- HgLi4Rh2Si in #160, Ge_Si, 1-in-4 replacement: GGA-PBE density of states within about 0.4 eV of the Fermi level 0.382 states/eV per atom
- TaW in #221: rev-vdW-DF2 bulk modulus 252 GPa
- RuCo5Ni in Cm, (010) surface, 3.8 Å film: GGA-PBE surface energy 2.44 J/m²
- BiSbSeTe2 in Cm, (010) surface, 6.4 Å film: GGA-PBEsol surface energy 0.49 J/m²
- InGaAl2S6 in Cm, (010) surface, 3.7 Å film: GGA-PBEsol ionization potential 5.62 eV
- bcc Mo, (111) surface plane, 5.4 Å thick film: LDA density of states within about 0.2 eV of the Fermi level 1.274 states/eV per atom
- SeSn2Te in #166, V_Te^×, supercell size: 28 atoms: GGA-PBEsol (remark: doubtful) net spin moment of the cell 0.202 μB, largest spin moment on one atom 0.009 μB
- Ge4N8SiSn in #6: PBE0 computed band gap 4.11 eV
- MgSi in #2, (010) surface plane, 11.5 Å thick film: r²SCAN work function 3.15 eV
- GeN2Zn in #156: GGA-PBEsol computed gap between filled and empty levels 0.000 eV
- Al2In3N6Sc in #10: PET-OMat-S (machine-learned potential) (remark: doubtful: the cell and its end members may not have kept one structure) energy of mixing from ScInN2 and AlInN2 in the P2/m structure 45.12 meV/atom
- cubic Laves phase Cr2Nb, Nb_Cr^×, supercell size: 24 atoms: GGA-PBE (remark: doubtful: the average over energy may be far from the value at the Fermi level itself, and can even change the other way) density of states within about 0.4 eV of the Fermi level 1.016 states/eV per atom
- D023 Al3Zr in #139: GGA-PBE (remark: doubtful: it relaxed to a cell whose proportions differ from the given one's by over 8%) density of states within about 0.4 eV of the Fermi level 0.261 states/eV per atom
- Ga2Te5 in #87: GGA-PBE volume 33.5 Å³ per atom
- C15 CaPd2, Ni_Pd, 1-in-16 replacement: GGA-PBE substitution energy 0.69 eV
- LaPd2As2 in I4/mmm: GGA-PBE volume 20.0 Å³ per atom